Calculated properties

Compound	Case	Method	Remark	Optical effective mass of holes m*_opt [m_0]	Unscreened plasma energy ħω_p [eV]
2H-stacked MoSe2 (P63/mmc) in which vanadium substitutes for 4.17% of the molybdenum atoms (impurity density 6.7×10²⁰ cm⁻³)	layered bulk, neutral dopants in a periodic supercell, undoped r2SCAN+rVV10 lattice parameters, without SOC	LAK on r2SCAN+rVV10 geometries	the same calculation in HSE06 missed its lab check; the sampled k-points may miss some valleys	1.09	0.921